Computed values

## IrIn6 (P4/mmm), at 4 GPa
TM results
volume: 22.0 Å³/atom

## Sb4SeS (P-1)
MS0 results
remark: doubtful: it includes the strain energy of another functional's geometry
formation energy: 0.02 eV/atom

## In4S4TeSe (Imm2)
DFT-HSE06 results
calculated band gap: 2.42 eV

## copper thiophosphate (Cu₃PS₄) (No. 121)
DFT-HSE06 results
remark: doubtful: it includes the strain energy of another functional's geometry
formation energy: -0.39 eV/atom

## Ba₂CaZn₃O₃S₃ (No. 146), (0001)-plane biaxial strain: -3%
r²SCAN+D3(BJ) results
calculated smallest direct gap: 3.285 eV

## zinc-blende boron arsenide
DFT-r2SCAN results
highest zone-centre vibration of the computed cell: 696.9 cm⁻¹

## Zr₆C (No. 162)
DFT-HSE06 results
calculated band gap: 0.00 eV

## MgLaCoAl₂ (No. 123)
SevenNet-l3i5 (machine-learned potential) results
formation energy: -0.28 eV/atom

## LiCuInAlS₄ (No. 82)
DFT-PBEsol results
electron effective mass: 0.24 m_e

## TiPdGe (No. 189), +1% strain applied along the [11-20] axis
MS2 results
density of states within about 0.2 eV of the Fermi level: 0.454 states/eV per atom
energy relative to the unstrained cell: 0.656 meV/atom
uniaxial stress, positive in tension: 1.635 GPa

## Al2PSb (R3m), at 4 GPa
DFT-HSE06 results
calculated smallest direct gap: 1.219 eV

## BaZrCo2 (P4/mmm)
DFT-HSE06 results
volume: 22.3 Å³/atom

## Nb₃Ru₆In₂Ga (No. 71)
DFT (LDA) results
density of states within about 0.4 eV of the Fermi level: 0.233 states/eV per atom

## ScAuTe₃ (No. 36)
rVV10 results
remark: without LO-TO splitting
highest zone-center phonon: 215 cm-1

## InPtPd₂ (No. 123)
SOGGA11 results
density of states within about 0.2 eV of the Fermi level: 0.829 states/eV per atom
mean Fermi velocity: 3.548 10⁵ m/s
shear modulus (Hill average): 50.69 GPa
Young's modulus (Hill average): 137.7 GPa
elastic constant C11: 206.6 GPa
elastic constant C12: 139.6 GPa

## NiAs-type AlAs (P63/mmc)
DFT-HSE06 results
density of states within about 0.2 eV of the Fermi level: 0.130 states/eV per atom